## reactant complex of the gas-phase reaction HfCpCl3 + HOSiH2OSiH2OH → Hf(OSiH2OSiH2OH)Cl3 + CpH, singlet; second reactant: a molecular model of a pair of neighbouring silanols; surface modeled: silica
PBE0-D3(BJ)//ωB97X-D3(BJ) results
remark: not checked against measurements
H(298 K) − ΣH(free reactants, 298 K): -82.6 kJ/mol